Computed values

| crystal | space group | system | functional | result |
|---|---|---|---|---|
| MgCd3S3Se | P3m1 | at 3 GPa | LDA | volume 23.1 Å³/atom |
| Au2CdSiSe3Te | Cm | - | HSE06 | theoretical minimum vertical band gap 0.778 eV |